{"compound": "monoclinic HfO2", "system": "Ta_Hf–Ca_Hf center, charge 0, spin 1/2, about C1 symmetry, nucleus: O with 1 O at 2.12 Å and 4 Hf at 2.21 to 2.36 Å, 2.12 Å from the atom with the most spin", "method": "HSE06", "remark": "this charge is never the stable one", "¹⁷O A_iso [MHz]": -71.2, "¹⁷O anisotropic hfi parameter (A∥ − a)/2 [MHz]": -60.1, "¹⁷O quadrupole coupling constant [MHz]": -5.73, "asymmetry parameter of the electric-field-gradient (EFG) tensor": 0.03, "local spin population from Voronoi analysis [electrons]": 0.365, "Ns↑ − Ns↓ in the atom's PAW sphere [electrons]": 0.011}
{"compound": "α-Al2O3", "space_group": "R-3c", "system": "Zn_Al–Cl_O center, charge +1, spin 1/2, about C1 symmetry, nucleus: O with 3 Al at 1.82 to 1.92 Å, 2.68 Å from the atom with the most spin", "method": "PBEsol on HSE06 geometries", "¹⁷O A_iso [MHz]": -3.79, "¹⁷O anisotropic hfi parameter (A∥ − a)/2 [MHz]": -7.65, "¹⁷O quadrupole coupling constant [MHz]": 2.87, "local spin population from Voronoi analysis [electrons]": 0.047}
{"compound": "monoclinic ZrO2", "space_group": "P2_1/c", "system": "Mn_Zr, charge +2, spin 1/2, about C1 symmetry, nucleus: O with 3 Zr at 2.16 to 2.23 Å, 2.96 Å from the atom with the most spin", "method": "DD-PBE0 on HSE06 geometries", "remark": "the ground state is unsure; may be spin-contaminated", "¹⁷O A_iso [MHz]": 44.4, "¹⁷O anisotropic hfi parameter (A∥ − a)/2 [MHz]": 117, "¹⁷O quadrupole coupling constant [MHz]": -12.6, "local spin population from Voronoi analysis [electrons]": -0.766}